Calculated properties

r²SCAN predicts that TaCo8 (P-31m) has a V/N of 11.6 Å^3/atom.